r2SCAN+rVV10 gives TlCaAsCl6 in P312, trigonal a minimum As–Cl interatomic distance of 2.51 Å, a minimum Ca–Cl interatomic distance of 2.72 Å and a minimum Tl–Cl interatomic distance of 3.14 Å.
r2SCAN gives Mg3Zn2In in Cmmm a minimum Mg–Zn interatomic distance of 2.83 Å and a minimum Mg–In interatomic distance of 2.93 Å.
r2SCAN predicts that RbSb(PO4)2 in P-3 has a minimum P–O interatomic distance of 1.48 Å, a minimum Sb–O interatomic distance of 1.96 Å and a minimum Rb–O interatomic distance of 3.02 Å.
r2SCAN predicts that Ba3Pd2Zn2 in Immm, orthorhombic has a minimum Pd–Zn interatomic distance of 2.60 Å and a minimum Ba–Zn interatomic distance of 3.34 Å.